SnPtS2Se2, neutral S-on-Se antisite (next to 1 Pt and 2 Sn) in a sheet, 36-atom cell by r2SCAN+D3(BJ)-ATM => calculated largest gap near E<sub>F</sub> 1.214 eV, calculated ε(lowest unoccupied) − ε(highest occupied) 1.214 eV
Cs<sub>2</sub>LiMnH<sub>6</sub> (No. 147), neutral H self-interstitial, simulation box of 30 atoms by DFT (PBEsol) (remark: doubtful) => calculated largest gap near E<sub>F</sub> 0.544 eV
Na3NbS2Se2 (Fmm2), P substituting for Se, 1 in 8 by HSE06 hybrid DFT => calculated largest gap near E<sub>F</sub> 1.054 eV, calculated ε(lowest unoccupied) − ε(highest occupied) 0.880 eV, total spin magnetic moment of the cell 1 μB, maximum local spin moment 0.425 μB
rhombohedral KNbO3 (R3m), Mn substituting for Nb, 1 in 7 by HSE06 hybrid DFT => calculated largest gap near E<sub>F</sub> 2.641 eV, calculated ε(lowest unoccupied) − ε(highest occupied) 0.000 eV, maximum local spin moment 2.863 μB
Cd5Zn2Se7 (R3m), Ag substituting for Cd (site 3 of 5), 6.67% Ag by DFT (PBEsol) => calculated largest gap near E<sub>F</sub> 0.371 eV, calculated ε(lowest unoccupied) − ε(highest occupied) 0.000 eV
Mg<sub>2</sub>TiSiN<sub>4</sub> (No. 31) by HSE06 hybrid DFT => calculated largest gap near E<sub>F</sub> 4.013 eV, calculated ε(lowest unoccupied) − ε(highest occupied) 4.013 eV
cubic double perovskite strontium aluminum niobate, substitutional Sb on the Nb site, 1 of 4 replaced by DFT (PBEsol) => calculated largest gap near E<sub>F</sub> 3.121 eV, calculated ε(lowest unoccupied) − ε(highest occupied) 3.121 eV
Lu2S2Te (Immm), P substituting for S, 1 in 10 by HSE06 hybrid DFT => calculated largest gap near E<sub>F</sub> 1.591 eV, calculated ε(lowest unoccupied) − ε(highest occupied) 0.421 eV, total spin magnetic moment of the cell 1 μB, maximum local spin moment 0.453 μB
ordered CdS<sub>0.25</sub>Se<sub>0.25</sub>Te<sub>0.5</sub> (No. 38) by HSE06 hybrid DFT => calculated largest gap near E<sub>F</sub> 1.305 eV, calculated ε(lowest unoccupied) − ε(highest occupied) 1.305 eV
Cd5B3O9Cl (Cm), neutral O vacancy (site 3 of 5), 36-atom cell by M08-HX => calculated largest gap near E<sub>F</sub> 4.755 eV, calculated ε(lowest unoccupied) − ε(highest occupied) 4.755 eV
ordered Mg<sub>0.25</sub>Cd<sub>0.75</sub>Te (No. 121), substitutional In on the Cd site (site 1 of 2), 1 of 12 replaced by PBE0 => calculated largest gap near E<sub>F</sub> 1.119 eV, maximum local spin moment 0.218 μB
In3Ga2Al3As8 (P222) by r2SCAN meta-GGA => calculated largest gap near E<sub>F</sub> 1.036 eV, calculated ε(lowest unoccupied) − ε(highest occupied) 1.036 eV
Sc3Cd2InO8 (Cm), Ga substituting for Cd (site 2 of 2), 25% Ga by DFT (PBEsol) => calculated largest gap near E<sub>F</sub> 1.854 eV, calculated ε(lowest unoccupied) − ε(highest occupied) 0.000 eV
YSc<sub>7</sub>N<sub>8</sub> (No. 225), neutral Y-on-Sc antisite (site 2 of 2), simulation box of 32 atoms by HSE06 hybrid DFT => calculated largest gap near E<sub>F</sub> 0.860 eV, calculated ε(lowest unoccupied) − ε(highest occupied) 0.860 eV
Ba<sub>4</sub>Bi<sub>2</sub>O (No. 11) by DD-PBE0 => calculated largest gap near E<sub>F</sub> 1.011 eV, calculated ε(lowest unoccupied) − ε(highest occupied) 1.011 eV
RbScCr<sub>2</sub>O<sub>8</sub> (No. 12), neutral Cr self-interstitial, simulation box of 36 atoms by HSE06 hybrid DFT (remark: doubtful: the cell isn't fully relaxed) => calculated largest gap near E<sub>F</sub> 2.092 eV, calculated ε(lowest unoccupied) − ε(highest occupied) 2.092 eV, total spin magnetic moment of the cell 6 μB, maximum local spin moment 2.562 μB